Calculated properties

ordered MgSe0.5S0.5 [P3m1] | r2SCAN+rVV10 | bulk modulus: 55 GPa
Hf2ZrNi4Si4 [Immm] | DFT (PBEsol) | bulk modulus: 189 GPa
IrZn7Ge8As12P4 [P1] | r2SCAN meta-GGA | bulk modulus: 72 GPa
BaCa2Al2Si2 [Immm] | r2SCAN meta-GGA | bulk modulus: 49 GPa